Compound, Symmetry, Case, Theory, Remark, Result
TiPtSSe3, Pm, -, BEEF-vdW, -, ΔH_f -0.7 eV per atom
Sr3BeN2O, P4/mmm, -, DFT-PBEsol, -, calculated smallest direct gap 1.123 eV
Sr2ScO3Cl, P4/nmm, +3% uniaxial strain along [110], DFT-r2SCAN, -, calculated VBM–CBM gap 4.6 eV
TiAlB4, P6/mmm, (1+1) SL, DFT-PBEsol, -, bulk modulus 222 GPa
Au3Ni, P63/mmc, -, r2SCAN+rVV10, -, ΔH_f 0.1 eV per atom
AlB2N3, Cmc21, at 4 GPa, G0W0+BSE, -, E_B of the lowest-lying direct exciton 0.491 eV; BSE refractive index at 589 nm 2.147
ordered ZnS0.6Te0.4, C2, uniaxial strain ∥ [010]: +3%, DFT-r2SCAN, without LO-TO splitting, maximum zone-center phonon frequency (no LO-TO splitting) 306 1/cm
BaLaCu4, P6/mmm, -, DFT-PBEsol, -, lowest zone-centre optic mode frequency (negative when imaginary) 54.99 1/cm; ab-plane electron-phonon resistivity at 300 K 23.47 μΩ·cm; c-axis electron-phonon resistivity at 300 K 71.92 μΩ·cm; electron-phonon coupling constant λ 0.406; average distance an electron travels between collisions at 300 K 5.648 nm
ordered ZnS0.25Se0.25Te0.5, I-42m, -, DFT-PBEsol, -, "elastic modulus C33 81.03 GPa; elastic modulus C44 35.73 GPa; maximum zone-centre phonon frequency ω_max of the modelled cell 278.9 1/cm; Poisson's ratio (Hill) 0.302; speed of sound (longitudinal, polycrystalline) 4.199 km s⁻¹; shear sound speed (polycrystalline) 2.237 km s⁻¹"
YAuP2, I-4m2, at the lattice parameters of YNiP2, DFT-HSE06, -, density of electronic states g(E) within roughly 0.2 eV on either side of the Fermi level 0.174 states/eV per atom; average band velocity magnitude at E_F 7.089 10⁵ m/s
Pb3SnS4, Amm2, -, DFT-r2SCAN, -, ΔH_f -0.6 eV per atom
Ni2In3, P-3m1, "+2% biaxial strain in the (11-20) plane, other dimensions held", PET-OMAD-S (machine-learned potential), -, "strain-induced change in total energy 9.967 meV/atom; average in-plane normal stress (+ tensile, − compressive) 4.367 GPa"